DFT results

Within MACE-MPA-0 (machine-learned potential), tetragonal Hg4Pd3Zr (No. 139) (remark: doubtful: the cell and its end members may not have kept one structure) is found to have an energy of mixing ΔE_mix (reference states: ZrHg and PdHg, both in space group P4/mmm) of 80.12 meV/atom.

Within HSE06, tetragonal Hg4PdZr3 (No. 139) (remark: doubtful: it includes the strain energy of another functional's geometry) is found to have an energy of mixing ΔE_mix (reference states: ZrHg and PdHg, both in space group P4/mmm) of 50.08 meV/atom.